Computed values

At the optB88-vdW level, Se-site P (P_Se) (site 2 of 6) in Zr3HfSe6Te2 (P3m1) (1 out of 18) shows a density of states within about 0.4 eV of the Fermi level of 0.196 states/eV per atom.
At the GGA-PBEsol level, a neutral Al vacancy (V_Al) in AlGa2N2P (P6_3mc) (36-atom supercell) shows a density of states within about 0.4 eV of the Fermi level of 0.195 states/eV per atom.
According to HSE, a neutral C vacancy (V_C) (site 4 of 6) in GeSi6C6Sn (Cm) (28-atom supercell) has a density of states within about 0.4 eV of the Fermi level of 0.075 states/eV per atom.
At the GGA-PBEsol level, neutral antisite Mo on the Hf sublattice (Mo_Hf) in IrMoZrHf (F-43m) (32-atom supercell) shows a density of states within about 0.4 eV of the Fermi level of 0.697 states/eV per atom.
At the r²SCAN level, Sn-site Co (Co_Sn) in romarchite (tin monoxide) (1 out of 16) shows a density of states within about 0.4 eV of the Fermi level of 0.034 states/eV per atom, a spin polarisation near the Fermi level of -29.86 %, a net spin moment of the cell of 3 μB and a largest spin moment on one atom of 2.528 μB.
According to HSE, a neutral Ge vacancy (V_Ge) in Au6Ba2Ge3 (P31m) (33-atom supercell) has a density of states within about 0.4 eV of the Fermi level of 0.299 states/eV per atom.
At the r²SCAN level, a neutral N vacancy (V_N) in IrSr2N2 (I4/mmm) (25-atom supercell) shows a density of states within about 0.4 eV of the Fermi level of 0.685 states/eV per atom.
According to r²SCAN, Rh7FeMn4Si4 (P-43m) has a density of states within about 0.4 eV of the Fermi level of 0.269 states/eV per atom, a spin polarisation near the Fermi level of 62.50 % and a largest spin moment on one atom of 3.720 μB.
According to r2SCAN+SOC, Cd substituting for As in Cu3AsS4 (P-43m) (1 in 4) has a density of states within about 0.4 eV of the Fermi level of 0.443 states/eV per atom.
According to optPBE-vdW, Cu-site Au (Au_Cu) in Bi4CuNi2 (P2_1/m) (1 out of 4) has a density of states within about 0.4 eV of the Fermi level of 0.403 states/eV per atom.
At the HSE06+D3(BJ) level, S-site Cl (Cl_S) (site 6 of 7) in Mo3TiS7Se (Pm) (1 out of 28) shows a density of states within about 0.4 eV of the Fermi level of 0.162 states/eV per atom.
According to GGA-PBEsol, Sr substituting for Sc (next to 2 As, 3 P and 1 Sb) in Sc6P3As2Sb (P-1) (1 in 18) has a density of states within about 0.4 eV of the Fermi level of 0.214 states/eV per atom.
According to HSE, Zr-site Ta (Ta_Zr) in Zr2Hf3Ge3 (P6_3/mcm) (1 out of 8) has a density of states within about 0.4 eV of the Fermi level of 0.371 states/eV per atom.
At the GGA-PBEsol level, Cu4Pd7Ti (P-3m1) shows a density of states within about 0.4 eV of the Fermi level of 0.669 states/eV per atom.
According to HSE, Ge-site Sn (Sn_Ge) in Nb2Zr3Ge3 (P6_3/mcm) (1 out of 12) has a density of states within about 0.4 eV of the Fermi level of 0.447 states/eV per atom.
According to HSE, Cu substituting for Al in AlB2 (P6/mmm) (1 in 8) has a density of states within about 0.4 eV of the Fermi level of 0.096 states/eV per atom.
At the r²SCAN level, a neutral Ir vacancy (V_Ir) in AlIrRuMo5 (Pmm2) (32-atom supercell) shows a density of states within about 0.4 eV of the Fermi level of 0.712 states/eV per atom.
According to GGA-PBEsol, a neutral O vacancy (V_O) in In3Ti9O2 (P-3m1) (28-atom supercell) has a density of states within about 0.4 eV of the Fermi level of 1.110 states/eV per atom.
At the GGA-PBEsol level, a neutral Si vacancy (next to 2 Mo, 6 Si, 2 Ta and 2 Ti) in TiMo2TaSi4 (Pmm2) (32-atom cell) shows a density of states within about 0.4 eV of the Fermi level of 0.544 states/eV per atom.
At the r2SCAN+SOC level, Ge-site Si (Si_Ge) in AgNiCaGe (P4/nmm) (1 out of 8) shows a density of states within about 0.4 eV of the Fermi level of 0.564 states/eV per atom.
At the HSE level, a neutral Ti interstitial in Ti2Ge (P4/nmm) (24-atom cell) shows a density of states within about 0.4 eV of the Fermi level of 0.642 states/eV per atom.
At the GGA-PBEsol level, Zr-site In (In_Zr) in Mo2ZrSiC4 (P3m1) (1 out of 4) shows a density of states within about 0.4 eV of the Fermi level of 0.416 states/eV per atom.
At the TM level, Nb-site Ta (Ta_Nb) in Co5Nb (F-43m) (1 out of 4) shows a density of states within about 0.4 eV of the Fermi level of 1.319 states/eV per atom, a spin polarisation near the Fermi level of -61.17 %, a net spin moment of the cell of 25.52 μB and a largest spin moment on one atom of 1.608 μB.
At the GGA-PBEsol level, the neutral In self-interstitial (In_i) in TiMnInS3 (Cmcm) (36-atom supercell) (remark: not the ground state) shows a density of states within about 0.4 eV of the Fermi level of 0.501 states/eV per atom, a spin polarisation near the Fermi level of -22.17 %, a net spin moment of the cell of 10.21 μB and a largest spin moment on one atom of 2.651 μB.